DFT results

[r2SCAN] NbRh3 (space group Pm-3m), neutral Nb vacancy, Nb-rich: formation enthalpy = 4.26 eV
[r2SCAN+rVV10] hafnium tritelluride (HfTe3) (space group No. 11), neutral tellurium vacancy (V_Te), 2e (0.07, 0.25, 0.83), Te-rich environment: formation enthalpy = 0.47 eV
[r2SCAN] Sc5Rh2In4 (space group Pbam), neutral Sc vacancy, site 2a at 0 0 0, Sc-rich: formation enthalpy = 1.72 eV
[r2SCAN] LiNbO3-type ZnTiO3 (space group R3c), neutral O vacancy, O-rich: formation enthalpy = 5.41 eV
[r2SCAN] VNiSi (space group No. 62), neutral nickel vacancy (Vac_Ni), nickel-rich environment: formation enthalpy = 2.18 eV
[r2SCAN] EuPdCd (space group Pnma), neutral Eu vacancy, Eu-rich: formation enthalpy = 2.66 eV
[r2SCAN] V3B2 (space group No. 127), neutral boron vacancy (Vac_B), boron-rich environment: formation enthalpy = 3.57 eV
[r2SCAN] antiperovskite Co3ZnC, neutral zinc vacancy (V_Zn), zinc-rich environment: formation enthalpy = 2.21 eV
[r2SCAN] Pd2B (space group No. 58), neutral boron vacancy (V_B), boron-rich environment: formation enthalpy = 0.53 eV
[r2SCAN] MnPd12Ag3 (space group No. 123), neutral silver vacancy (V_Ag), 2g (0, 0, 0.25), silver-rich growth: formation enthalpy = 1.48 eV
[r2SCAN] dicalcium hexaborate (Ca2B6O11) (space group No. 14), neutral boron vacancy (V_B), 4e (0.29, 0.06, 0.96), B-rich environment: formation enthalpy = 9.18 eV
[r2SCAN] ZrTiN2 (space group P4/mmm), neutral Zr vacancy, Zr-rich: formation enthalpy = 3.17 eV